- ordered Ge0.5Si0.5O2 (space group Cmmm), B atom occupying a Si lattice site, 1 in 8: r2SCAN meta-GGA theoretical widest band gap in the vicinity of the Fermi level 3.944 eV, theoretical HOMO-LUMO gap 0.000 eV
- LaSiGeTaO8 (space group I-4m2): DFT (PBE) elastic stiffness constant C33 436.9 GPa, elastic stiffness constant C44 13.89 GPa, largest normal-mode wavenumber at the simulation cell's Brillouin-zone center 851.3 cm-1, Poisson's ratio from the Hill-averaged bulk and shear moduli 0.383
- SnSeS (110) surface (space group Imma), 10.8 Å film: r2SCAN meta-GGA ionization potential 6.05 eV
- AgInCuSn (space group Pmn21), (100) surface, 4.1 Å film: DFT (PBEsol) (remark: doubtful) near-Fermi-level density of states (DOS, window half-width ≈ 0.2 eV) 0.450 states/eV per atom